Relaxed structures from a DFT study of these cases:
- C on O's site with added H near the interface of amorphous HfO2 on amorphous InGa3Zn2O8
- C on O's site near the interface of amorphous HfO2 on amorphous InGa3Zn2O8

They can include metastable forms and reference structures, such as a clean host or a free molecule. Learned potentials proposed many of the starting structures, and made any amorphous part.

A periodic cell (CGa30Hf40In10O159Zn20, charge +3, net moment 1 μB), relaxed in r2SCAN:
260
Lattice="11 0 0 0 11 0 0 0 25.96" pbc="T T T"
Ga 0.915 4.844 0.209
O 0.653 1.312 0.342
Ga 1.85 9.348 0.55
O 4.548 5.737 0.732
O 4.334 10.989 0.655
O 0.624 8.002 0.796
O 3.498 8.464 0.909
Zn 4.79 1.893 0.983
O 10.302 5.828 0.953
In 9.735 2.458 1.061
O 7.716 9.965 1.33
Zn 7.296 0.85 1.736
O 1.857 5.508 1.704
O 7.206 5.878 1.699
Zn 7.115 7.975 1.777
In 9.804 9.833 1.835
O 1.037 10.354 1.928
Ga 1.405 1.297 2.098
O 6.233 2.631 2.145
Zn 5.725 4.587 2.064
Ga 4.535 9.779 2.094
O 3.162 2.026 2.151
O 0.591 3.037 2.339
Ga 0.525 6.783 2.284
O 9.082 7.806 2.331
In 3.483 6.785 2.443
O 9.359 0.878 2.453
Ga 8.915 5.618 2.51
O 8.917 3.73 2.56
Zn 2.647 3.834 2.687
O 5.263 8.085 2.855
O 5.785 0.063 3.01
O 1.712 7.874 3.181
O 4.247 4.91 3.372
O 3.359 10.174 3.467
Zn 7.556 2.867 3.623
O 10.588 5.814 3.57
Zn 4.06 1.021 3.674
Ga 1.526 9.692 3.722
Ga 0.141 4.069 3.83
O 1.175 0.783 4.044
O 10.293 9.669 4.037
O 8.157 6.084 4.255
In 10.075 0.831 4.473
O 1.867 4.26 4.548
In 9.047 7.971 4.487
Ga 6.724 10.654 4.515
Ga 5.447 7.886 4.709
O 7.094 8.895 4.745
O 3.489 6.933 4.848
O 7.983 1.028 4.891
O 10.209 2.993 5.006
Ga 3.419 5.078 5.112
O 3.699 2.024 5.211
O 6.643 3.537 5.157
Ga 7.197 5.216 5.497
O 1.636 9.393 5.6
O 5.878 6.445 5.736
In 1.922 1.337 5.975
O 5.89 0.213 6.074
Ga 2.761 8.071 6.072
Zn 5.027 2.957 6.154
O 4.566 8.714 6.363
O 10.816 0.406 6.528
O 9.647 7.974 6.509
Zn 10.972 9.383 6.578
Ga 7.419 1.245 6.699
Ga 10.391 3.441 6.76
O 3.962 4.551 6.806
O 7.938 5.237 7.211
Ga 4.773 10.358 7.224
O 1.012 2.721 7.295
O 10.485 5.174 7.337
O 3.102 0.135 7.39
Zn 5.6 7.241 7.418
O 6.225 2.338 7.602
O 9.008 2.407 7.556
Ga 9.124 6.616 7.635
O 2.02 7.409 7.631
O 8.298 10.828 7.63
Ga 9.884 0.718 8.122
Zn 1.018 5.82 8.089
O 7.363 7.577 8.344
In 7.545 3.754 8.595
Ga 7.59 9.404 8.588
O 0.398 9.85 8.58
Ga 4.03 4.688 8.698
O 5.848 10.075 8.763
Ga 2.176 10.411 8.802
O 4.496 6.739 8.902
Zn 1.646 2.624 9.029
O 3.616 2.896 9.18
Zn 5.367 1.883 9.287
O 10.108 6.992 9.269
O 5.769 4.594 9.376
Ga 2.826 7.462 9.355
O 3.438 9.242 9.433
O 2.325 5.464 9.526
Ga 10.739 8.727 9.898
O 8.916 9.405 9.924
O 1.892 0.775 9.956
O 9.848 1.041 9.957
O 7.188 2.344 10.129
In 6.279 6.505 10.146
O 8.086 5.129 10.46
O 1.352 7.843 10.522
Ga 4.898 9.9 10.528
O 4.835 0.742 10.712
O 1.05 3.122 10.789
Ga 9.555 6.157 10.839
Ga 8.27 1.11 10.942
O 6.458 8.511 11.015
Zn 0.406 0.415 11.053
In 3.206 1.959 11.238
Ga 1.779 4.824 11.278
Ga 8.142 9.09 11.583
Zn 7.345 3.713 11.683
O 10.879 5.207 11.661
O 3.375 3.977 11.774
O 0.008 9.554 11.777
O 5.102 6.397 11.865
O 7.6 10.799 12.098
O 4.211 9.358 12.168
In 10.369 3.07 12.258
Ga 1.18 8.074 12.377
O 8.416 2.209 12.45
C 9.122 7.473 12.484
Ga 4.656 4.854 12.64
O 10.977 1.138 12.76
O 1.972 6.306 12.765
Zn 5.443 8.032 12.826
O 2.723 1.026 12.994
O 6.108 3.817 13.073
O 8.079 6.983 13.119
O 10.321 7.416 13.175
Zn 10.303 10.417 13.436
O 1.081 3.614 13.515
Zn 3.35 10.261 13.548
O 9.507 4.348 13.806
Hf 0.263 5.439 13.888
O 1.985 8.584 14.005
Hf 7.184 0.869 14.066
Hf 1.408 1.742 14.324
O 4.28 5.182 14.473
O 8.741 10.681 14.562
Hf 3.182 6.946 14.684
O 5.024 7.913 14.725
O 5.437 1.896 14.876
Zn 8.435 6.485 14.942
O 0.414 10.871 15.126
Hf 5.697 3.899 15.161
O 6.103 10.516 15.183
O 10.64 2.266 15.336
O 1.669 5.73 15.323
O 8.07 2.085 15.392
O 3.097 10.639 15.423
O 7.31 5.009 15.605
O 2.593 2.51 15.708
O 10.151 5.771 15.686
Hf 9.297 3.795 15.835
Hf 9.652 0.731 16.073
O 8 7.904 16.107
Hf 1.483 9.473 16.221
Hf 4.64 0.639 16.325
Hf 6.173 8.755 16.351
O 2.744 7.738 16.523
O -0.001 8.042 16.719
O 0.148 3.948 17.095
O 5.419 3.926 17.132
Hf 0.741 6.173 17.107
Hf 2.001 3.064 17.483
O 5.504 7.162 17.506
O 4.799 9.764 17.515
O 10.143 10.326 17.481
O 6.084 1.136 17.677
O 8.529 4.262 17.66
O 9.513 1.817 17.834
Hf 6.883 5.555 17.847
Hf 9.134 8.46 17.77
O 7.445 9.637 17.903
O 2.168 10.056 17.919
O 3.611 1.775 17.963
O 2.332 4.99 18.011
Hf 3.694 8.081 18.414
O 1.073 1.618 18.549
O 8.254 6.81 18.67
Hf 5.389 2.772 18.871
Hf 10.096 3.613 18.909
O 10.791 5.724 18.883
O 1.709 7.531 18.986
Hf 10.273 0.435 19.194
Hf 6.638 10.999 19.33
Hf 2.801 0.406 19.404
O 6.183 4.711 19.479
O 10.163 8.383 19.548
O 3.908 6.474 19.694
O 7.071 2.074 19.836
O 4.78 0.915 20.035
Hf 1.856 5.655 19.958
O 3.502 9.427 20.021
O 8.555 10.784 20.11
O 0.909 3.828 20.157
O 8.91 4.498 20.245
O 0.889 10.722 20.218
O 9.984 2.072 20.438
O 4.248 3.425 20.434
Hf 9.501 6.465 20.452
Hf 0.941 8.732 20.567
O 6.284 9.769 20.968
O 2.451 1.583 21.108
Hf 4.798 5.315 21.209
Hf 7.677 3.278 21.347
O 0.455 6.733 21.274
O 8.128 7.674 21.318
Hf 0.654 2.305 21.535
O 2.722 5.57 21.764
Hf 8.235 9.615 21.837
Hf 4.478 9.031 21.868
Hf 4.28 2.004 22.038
O 6.686 4.897 22.021
O 5.379 7.174 22.022
O 10.378 9.427 21.962
O 2.372 8.405 22.077
O 9.187 5.678 22.436
O 6.288 2.137 22.508
O 4.279 10.948 22.515
O 4.302 3.97 22.91
O 8.757 2.822 22.973
Hf 7.31 6.674 22.957
O 0.532 3.506 23.095
Hf 1.706 6.755 23.105
O 0.514 0.941 23.2
O 7.319 8.697 23.504
O 8.784 10.755 23.502
Hf 10.774 10.157 23.781
Hf 9.695 4.408 23.911
O 3.224 1.708 24.013
O 0.411 8.196 23.973
O 4.336 8.909 24.007
Hf 7.146 2.191 24.427
O 3.172 6.359 24.405
O 0.378 5.786 24.52
O 5.86 5.958 24.476
Hf 3.974 10.847 24.555
O 6.119 0.296 24.663
Hf 1.319 2.194 24.66
O 8.574 6.482 24.707
Hf 4.195 4.481 24.803
O 1.955 10.278 24.94
O 8.104 3.884 25.133
Hf 7.566 9.976 25.16
O 5.47 2.995 25.405
Hf 10.254 7.355 25.401
Hf 4.704 7.456 25.367
O 10.737 3.492 25.516
O 2.383 3.823 25.483
O 9.677 9.406 25.53
Zn 7.257 5.461 25.813
O 8.236 1.236 25.885
O 6.361 8.386 25.943

A periodic cell (CGa30Hf40In10O159Zn20, charge +4), relaxed in r2SCAN:
260
Lattice="11 0 0 0 11 0 0 0 25.96" pbc="T T T"
O 6.328 8.437 0.02
Ga 0.855 4.953 0.216
O 0.559 1.402 0.446
Ga 1.827 9.386 0.595
O 4.394 10.971 0.658
O 4.526 5.77 0.757
O 0.586 8.055 0.828
O 3.465 8.491 0.946
Zn 4.826 1.879 0.952
In 9.636 2.486 1.04
O 10.263 5.896 0.981
O 7.716 9.985 1.383
O 1.821 5.636 1.695
O 7.21 5.902 1.723
Zn 7.285 0.873 1.791
Zn 7.127 7.998 1.798
In 9.796 9.873 1.9
O 1.003 10.389 1.973
O 3.165 1.989 2.064
Zn 5.735 4.596 2.053
Ga 4.556 9.808 2.126
Ga 1.377 1.345 2.155
O 6.217 2.65 2.164
Zn 2.666 3.867 2.246
Ga 0.47 6.872 2.331
In 3.468 6.837 2.449
O 9.111 7.857 2.389
O 9.362 0.921 2.486
O 0.763 3.166 2.502
O 8.897 3.728 2.568
Ga 8.911 5.605 2.557
O 5.301 8.125 2.847
O 5.792 0.107 3.033
O 4.129 4.774 3.246
O 1.676 7.928 3.266
O 3.366 10.254 3.475
Zn 4.089 1.12 3.649
O 10.572 5.841 3.596
Zn 7.522 2.932 3.662
Ga 1.545 9.77 3.752
Ga 0.257 4.168 3.974
O 1.161 0.82 4.065
O 10.247 9.727 4.169
O 8.135 6.095 4.292
In 10.056 0.9 4.519
In 9.024 7.976 4.536
Ga 6.723 10.683 4.535
O 3.638 6.88 4.678
Ga 5.502 7.859 4.705
O 7.101 8.928 4.785
O 7.972 1.071 4.934
O 1.726 4.65 5.038
Ga 3.544 4.989 4.997
O 3.652 2.254 5.1
O 10.244 3.041 5.056
O 6.604 3.647 5.159
Ga 7.269 5.259 5.641
O 1.657 9.41 5.617
O 5.919 6.464 5.825
In 1.934 1.447 5.94
Ga 2.733 7.984 5.85
O 5.826 0.283 6.036
Zn 5.044 2.956 6.177
O 4.502 8.71 6.235
Zn 10.912 9.427 6.441
O 9.675 7.934 6.541
O 10.857 0.472 6.573
Ga 7.426 1.229 6.744
Ga 10.338 3.405 6.846
O 3.859 4.573 6.811
Zn 1.604 5.146 6.98
Ga 4.66 10.35 7.085
O 3.043 0.236 7.304
O 1.104 2.86 7.267
O 8.134 5.197 7.304
O 2.04 7.069 7.275
O 10.719 5.097 7.429
Zn 5.454 7.314 7.449
O 6.257 2.373 7.574
Ga 9.491 6.473 7.634
O 8.304 10.785 7.632
O 9.039 2.344 7.662
Ga 9.91 0.602 8.211
O 7.188 7.6 8.417
Ga 7.508 9.391 8.55
O 0.202 9.876 8.59
O 5.739 10.058 8.598
Ga 2.02 10.441 8.629
In 7.59 3.727 8.735
Ga 4.074 4.67 8.725
Zn 1.686 2.635 9.01
O 4.432 6.761 8.965
Ga 2.613 7.266 9.039
O 3.234 9.142 9.043
O 3.703 2.835 9.12
Zn 5.418 1.66 9.188
O 5.829 4.655 9.28
O 2.364 5.332 9.411
O 9.902 7.079 9.381
O 1.855 0.748 9.882
Ga 10.663 8.713 9.966
O 9.89 1.015 10.062
O 7.105 2.214 10.051
In 6.348 6.509 10.051
O 8.711 9.448 10.051
Ga 4.578 9.756 10.234
O 1.331 7.755 10.344
O 4.696 0.537 10.55
O 8.149 5.093 10.676
O 1.228 3.086 10.842
Ga 9.62 6.153 10.946
Ga 8.27 1.255 10.963
O 6.022 8.707 10.997
Zn 0.466 0.364 11.104
In 3.307 2.001 11.092
Ga 1.888 4.885 11.17
Ga 7.614 9.422 11.509
O 3.499 4.053 11.721
O 0.03 5.207 11.669
O 0.156 9.454 11.774
O 3.556 9.087 11.878
O 5.638 6.295 11.963
Ga 1.809 8.246 12.101
O 7.392 0.081 12.171
In 10.62 2.964 12.257
O 8.667 2.275 12.444
Zn 7.847 4.135 12.44
C 9.333 7.478 12.539
Ga 4.893 4.78 12.572
Zn 5.142 8.003 12.649
O 2.045 6.416 12.751
O 8.37 8.28 12.786
O 0.392 1.072 12.931
O 3.253 1.139 12.933
O 6.19 3.67 13.256
Zn 3.359 10.273 13.447
Zn 10.48 10.356 13.442
O 10.21 7.391 13.466
O 1.097 3.627 13.638
O 9.447 4.476 13.662
Hf 0.297 5.463 13.854
O 2.142 8.633 14.044
Hf 7.361 1.026 14.114
Hf 1.979 1.881 14.283
O 4.284 5.278 14.298
O 4.958 8.01 14.549
O 8.864 10.831 14.514
Hf 3.152 6.904 14.681
O 5.744 1.925 15.119
O 6.197 10.542 15.141
O 2.924 0.051 15.234
O 0.167 10.267 15.222
O 8.604 2.23 15.299
Hf 5.326 3.861 15.309
O 1.663 5.679 15.312
Zn 9.724 7.967 15.424
O 3.204 2.91 15.538
O 10.132 5.937 15.624
O 7.061 4.957 15.711
Hf 8.947 4.213 15.787
O 0.736 1.738 15.883
Hf 9.948 0.756 16.072
Hf 6.077 8.716 16.172
Hf 1.714 9.446 16.156
Hf 4.686 0.589 16.312
O 8.078 8.251 16.29
O 2.78 7.606 16.57
O 0.208 8.059 16.65
O 10.977 3.993 16.947
O 4.492 9.651 17.023
Hf 0.712 6.145 17.109
Hf 1.859 2.962 17.221
O 5.273 3.981 17.296
O 5.483 7.114 17.394
O 9.728 10.332 17.534
O 8.452 4.304 17.723
O 5.913 1.056 17.812
O 9.598 1.823 17.838
O 3.476 1.757 17.894
Hf 6.757 5.502 17.912
O 2.042 10.225 17.889
O 2.171 4.816 18.029
Hf 8.594 8.718 18.247
O 6.777 9.493 18.218
Hf 3.732 7.976 18.427
O 1.027 1.82 18.705
O 8.075 6.809 18.786
Hf 10.105 3.607 18.873
O 10.75 5.721 18.878
Hf 5.232 2.777 18.953
O 1.737 7.511 19.036
Hf 10.191 0.453 19.209
Hf 2.66 0.503 19.395
Hf 6.45 0.044 19.54
O 6.175 4.61 19.613
O 3.932 6.356 19.62
O 10.101 8.323 19.585
O 6.979 2.052 19.876
O 3.713 9.436 19.895
Hf 1.807 5.598 19.966
O 8.479 10.552 19.976
O 4.619 0.995 20.121
O 8.892 4.457 20.245
O 0.831 10.686 20.169
O 0.707 3.923 20.366
O 9.86 2.006 20.48
O 4.087 3.475 20.477
Hf 9.454 6.419 20.472
Hf 0.832 8.703 20.558
O 2.305 1.614 21.193
O 6.254 9.913 21.239
Hf 7.59 3.334 21.324
Hf 4.754 5.334 21.262
O 0.403 6.734 21.307
O 8.101 7.705 21.346
Hf 0.517 2.335 21.606
O 2.699 5.659 21.763
Hf 4.405 9.076 21.882
Hf 8.207 9.631 21.94
O 5.335 7.227 22.02
O 2.332 8.461 22.022
O 10.34 9.482 22.001
Hf 4.144 2.051 22.095
O 6.627 4.931 22.097
O 9.13 5.684 22.442
O 6.18 2.19 22.511
O 4.121 10.988 22.543
O 8.678 2.878 22.972
O 4.215 4.025 22.95
Hf 7.286 6.696 22.983
Hf 1.68 6.816 23.113
O 0.482 3.528 23.198
O 0.451 0.994 23.305
O 8.748 10.822 23.547
O 7.381 8.69 23.596
Hf 10.739 10.201 23.829
Hf 9.644 4.436 23.944
O 0.411 8.255 24.008
O 4.288 8.94 24.03
O 3.179 1.774 24.099
Hf 7.098 2.203 24.401
O 3.138 6.393 24.427
O 0.345 5.843 24.522
O 5.836 5.997 24.513
O 6.082 0.321 24.624
Hf 3.934 10.881 24.58
Hf 1.272 2.244 24.741
O 8.574 6.443 24.723
Hf 4.157 4.524 24.843
O 1.916 10.358 25.013
O 8.095 3.852 25.202
Hf 7.537 10.032 25.221
O 5.453 3.037 25.407
Hf 10.218 7.405 25.418
Hf 4.683 7.5 25.39
O 10.704 3.568 25.582
O 2.36 3.871 25.624
O 9.644 9.441 25.555
Zn 7.243 5.456 25.834
O 8.161 1.226 25.907

A periodic cell (CGa30Hf40In10O159Zn20, charge +3, net moment 1 μB), relaxed in r2SCAN:
260
Lattice="11 0 0 0 11 0 0 0 25.96" pbc="T T T"
Ga 0.916 4.925 0.187
O 0.64 1.398 0.422
Ga 1.869 9.373 0.555
O 4.41 10.958 0.636
O 4.571 5.752 0.74
O 0.651 8.02 0.799
O 3.506 8.472 0.914
Zn 4.864 1.861 0.951
O 10.31 5.86 0.952
In 9.733 2.469 1.053
O 7.74 9.974 1.346
O 1.867 5.592 1.678
O 7.238 5.876 1.706
Zn 7.336 0.86 1.774
Zn 7.154 7.977 1.784
In 9.82 9.849 1.873
O 1.037 10.364 1.926
Zn 5.765 4.573 2.037
Ga 1.427 1.312 2.147
O 3.207 1.975 2.066
Ga 4.579 9.784 2.103
O 6.25 2.625 2.16
Zn 2.701 3.842 2.298
Ga 0.504 6.827 2.304
O 9.134 7.818 2.338
In 3.499 6.817 2.433
O 9.398 0.896 2.467
O 0.794 3.138 2.505
O 8.913 3.696 2.541
Ga 8.94 5.569 2.532
O 5.324 8.097 2.828
O 5.815 0.068 3.007
O 1.7 7.89 3.231
O 4.166 4.77 3.265
O 3.377 10.21 3.445
Zn 4.12 1.067 3.645
O 10.6 5.803 3.573
Zn 7.564 2.88 3.663
Ga 1.545 9.725 3.716
O 1.176 0.768 4.034
Ga 0.298 4.139 3.996
O 10.286 9.674 4.088
O 8.152 6.06 4.256
In 10.071 0.837 4.507
In 9.059 7.937 4.498
Ga 6.734 10.634 4.519
O 3.64 6.894 4.678
Ga 5.513 7.836 4.696
O 7.124 8.878 4.755
O 7.98 1.018 4.912
O 10.264 2.985 5.027
Ga 3.576 5.008 5.022
O 3.671 2.155 5.112
O 1.758 4.646 5.064
O 6.664 3.562 5.196
Ga 7.279 5.222 5.595
O 1.671 9.401 5.59
O 5.892 6.39 5.766
In 1.958 1.312 5.929
Ga 2.755 7.989 5.872
O 5.83 0.221 6.024
Zn 5.059 2.888 6.173
O 4.536 8.677 6.28
O 9.709 7.861 6.496
Zn 10.954 9.336 6.485
O 10.836 0.377 6.551
Ga 7.412 1.177 6.73
Ga 10.373 3.295 6.828
O 3.924 4.503 6.801
Zn 1.61 5.114 7.036
Ga 4.694 10.323 7.144
O 1.126 2.744 7.238
O 8.095 5.223 7.274
O 2.019 7.088 7.282
O 3.041 0.148 7.354
O 10.709 5.003 7.382
Zn 5.416 7.194 7.421
O 6.229 2.278 7.627
O 9.012 2.282 7.619
Ga 9.527 6.404 7.591
O 8.271 10.708 7.603
Ga 9.875 0.519 8.171
O 7.05 7.601 8.447
In 7.564 3.7 8.627
Ga 7.442 9.374 8.58
O 0.22 9.76 8.593
Ga 4.054 4.555 8.718
O 5.729 10.21 8.71
Ga 2.032 10.304 8.665
O 4.37 6.606 8.927
Zn 1.707 2.356 8.959
Ga 2.599 7.211 9.061
O 3.297 9.067 9.132
O 3.665 2.737 9.201
O 2.256 5.215 9.216
Zn 5.394 1.622 9.31
O 9.941 6.987 9.337
O 5.795 4.548 9.355
O 1.888 0.578 9.956
O 9.823 0.88 10.011
Ga 10.659 8.617 9.991
O 8.691 9.328 10.047
In 6.237 6.469 10.079
O 7.126 2.274 10.152
O 1.353 7.686 10.402
Ga 4.53 9.799 10.374
O 8.126 5.039 10.513
O 1.008 2.907 10.72
O 4.7 0.569 10.79
Ga 1.688 4.634 10.877
Ga 9.611 6.046 10.886
Ga 8.267 1.125 10.973
O 5.938 8.669 11.04
Zn 0.398 0.291 11.083
In 3.175 1.934 11.248
Ga 7.592 9.282 11.499
Zn 7.327 3.693 11.697
O 3.29 4.054 11.656
O 0.079 5.195 11.651
O 5.372 6.295 11.948
O 0.085 9.332 11.857
O 3.481 9.111 12.021
Ga 1.755 8.237 12.189
O 7.379 10.95 12.15
In 10.456 2.958 12.34
O 8.472 2.227 12.465
C 9.264 7.283 12.485
Ga 4.594 4.816 12.615
Zn 5.086 8.012 12.731
O 8.245 8.04 12.729
O 0.065 1.005 12.814
O 2.816 1.045 13.039
O 6 3.662 13.019
O 2.097 6.521 12.966
O 1.18 3.494 13.542
O 10.019 7.079 13.48
Zn 10.31 10.313 13.48
Zn 3.259 10.243 13.622
O 9.638 4.343 13.783
Hf 0.491 5.34 13.863
Hf 7.146 0.959 14.073
O 1.981 8.683 14.245
Hf 1.495 1.601 14.451
O 4.363 5.242 14.452
O 8.708 10.765 14.544
O 4.94 8.062 14.65
Hf 3.167 6.961 14.777
O 5.442 1.97 14.952
Zn 8.666 6.613 15.044
Hf 5.797 3.975 15.122
O 6.052 10.578 15.154
O 0.325 10.83 15.197
O 8.072 2.186 15.389
O 10.677 2.252 15.358
O 1.781 5.617 15.404
O 2.936 10.918 15.446
O 7.413 5.13 15.465
O 2.585 2.619 15.748
O 10.302 5.754 15.679
Hf 9.368 3.836 15.797
Hf 9.61 0.772 16.084
O 8.027 8.015 16.079
Hf 1.441 9.466 16.246
Hf 4.633 0.703 16.344
Hf 6.158 8.814 16.307
O 2.659 7.702 16.63
O 10.957 8.069 16.768
O 0.17 3.962 17.135
O 5.525 3.982 17.103
Hf 0.782 6.208 17.121
O 5.503 7.2 17.43
O 4.735 9.787 17.405
Hf 2.013 3.119 17.523
O 10.085 10.381 17.527
O 8.548 4.344 17.606
O 6.081 1.166 17.706
Hf 6.89 5.609 17.835
Hf 9.102 8.529 17.814
O 9.509 1.873 17.857
O 7.377 9.671 17.927
O 3.628 1.83 17.992
O 2.182 10.065 17.954
O 2.355 5.032 18.076
Hf 3.683 8.142 18.434
O 1.089 1.643 18.577
O 8.245 6.868 18.678
Hf 5.41 2.837 18.867
Hf 10.081 3.666 18.905
O 10.806 5.776 18.893
O 1.715 7.593 19.064
Hf 10.29 0.504 19.212
Hf 6.657 0.068 19.373
Hf 2.806 0.444 19.416
O 6.162 4.796 19.46
O 10.149 8.427 19.581
O 3.932 6.546 19.71
O 7.088 2.148 19.84
Hf 1.856 5.707 19.988
O 3.58 9.495 20.025
O 4.802 0.974 20.06
O 8.57 10.834 20.134
O 0.891 3.882 20.192
O 8.872 4.558 20.208
O 0.897 10.764 20.251
O 4.265 3.474 20.434
O 9.978 2.135 20.465
Hf 9.505 6.5 20.456
Hf 0.914 8.777 20.603
O 6.307 9.82 21.001
O 2.458 1.633 21.128
Hf 4.814 5.364 21.201
O 0.446 6.772 21.317
O 8.142 7.705 21.339
Hf 7.719 3.316 21.369
Hf 0.664 2.359 21.56
O 2.742 5.622 21.78
Hf 4.498 9.071 21.876
Hf 8.244 9.651 21.861
Hf 4.301 2.045 22.033
O 6.696 4.928 22.014
O 5.4 7.213 22.044
O 10.378 9.464 21.997
O 2.389 8.455 22.075
O 9.185 5.667 22.424
O 6.315 2.177 22.508
O 4.286 10.989 22.524
O 4.313 4.004 22.909
O 8.792 2.844 22.995
Hf 7.323 6.697 22.963
O 0.573 3.541 23.139
Hf 1.732 6.811 23.117
O 0.516 0.989 23.242
O 7.348 8.72 23.525
O 8.785 10.802 23.52
Hf 10.775 10.203 23.807
Hf 9.711 4.445 23.931
O 3.243 1.759 24.043
O 0.446 8.252 24.002
O 4.335 8.939 24.022
Hf 7.178 2.203 24.425
O 3.189 6.376 24.42
O 0.388 5.835 24.51
O 5.878 5.972 24.485
O 6.138 0.326 24.648
Hf 3.99 10.883 24.559
Hf 1.34 2.222 24.701
O 8.606 6.485 24.699
Hf 4.22 4.5 24.802
O 1.96 10.361 24.976
O 8.133 3.893 25.154
Hf 7.575 10.004 25.181
O 5.506 3.021 25.403
Hf 10.263 7.401 25.412
Hf 4.725 7.481 25.373
O 10.761 3.539 25.544
O 9.685 9.436 25.538
O 2.411 3.855 25.561
Zn 7.283 5.48 25.816
O 8.248 1.24 25.897
O 6.39 8.393 25.944
